{"formula": "splitting of Zn(C2H5)2* into Zn(C2H5)* and C2H5* on the (0001) face of ruthenium with preadsorbed fluorine at 11.8 × 10¹⁴ cm⁻²", "case": "in-plane cell area 1.02 nm²", "xc": "rev-vdW-DF2", "remark": "this method missed its lab check on clean surfaces' barriers; only an estimate, as no saddle converged; a reactant or product has no intact minimum; the clean surface's value is doubtful; it binds differently on the clean surface", "energy of the transition state less that on the clean surface, both relative to the gas [eV]": -0.65}
{"formula": "CH3CH(CH3)OH* dissociation to CH3CH(CH3)O* + H* on (CH3)3CN/Mo(110) with 2.9 (CH3)3CN species/nm²", "case": "in-plane cell area 1.75 nm²", "xc": "optB88-vdW//rev-vdW-DF2", "remark": "the same calculation in rev-vdW-DF2 missed its lab check on clean surfaces' barriers; the clean surface's cell may differ in width", "energy of the transition state less that on the clean surface, both relative to the gas [eV]": 0.42}
{"formula": "the reaction Ir(MeCp)(chd)* → Ir(chd)* + (MeCp)* on Ir(211) precovered with 7.7 O per nm²", "case": "1.82 nm² cell, chd: 1,3-cyclohexadiene", "xc": "RPBE//rev-vdW-DF2", "remark": "it binds differently on the clean surface", "energy of the transition state less that on the clean surface, both relative to the gas [eV]": 2.27}